formula	space group	method	result
Sr2ZrSe4	P21/c	r²SCAN+rVV10	theoretical density 5.04 g/cm3; energy above the convex hull of competing phases 46 meV atom⁻¹; cohesive energy of the solid 4.95 eV/atom
trigonal Cr₂Si (chromium silicide)	P31m	r²SCAN	theoretical density 5.71 g/cm3; energy above the convex hull of competing phases 68 meV atom⁻¹; cohesive energy of the solid 4.01 eV/atom; total density of states (TDOS) at E_F 0.45 per eV per atom